Pt2RuFe (space group #123) / HSE06 (remark: doubtful) / highest zone-centre vibration of the computed cell 242.9 cm⁻¹
GaIn2PSb2 (space group #8) / r2SCAN / highest zone-centre vibration of the computed cell 335.7 cm⁻¹